At the r2SCAN meta-GGA level, Ruddlesden–Popper Na₂Gd₂Ti₃O₁₀ shows a mean atomic volume of 12 A^3/atom. According to a calculation of effective masses (r2SCAN on HSE06's structure, without spin-orbit coupling), 3C-SiC has an energy separation between the CBM and the opposite-spin conduction band edge of 0.00 eV, an energy separation to the next conduction band at the CBM of 3.13 eV, a minimum splitting between the top two valence bands near the VBM of 0.00 eV, a hole effective mass in the lightest direction of 0.66 m0, a hole effective mass in the heaviest direction of 0.66 m0 and a magnitude of the exchange splitting of the valence band edge of 0.00 eV. In experiments on it, the hole mass is 0.45 m_e (3C). At the perturbation theory (r2SCAN) level, GeSe2 [Fdd2] shows an electronic dielectric constant supplied to AMSET of 5.7. According to HSEsol, Sr7Mo4O19 [C2/m] has a calculated bandgap of 3.5 eV.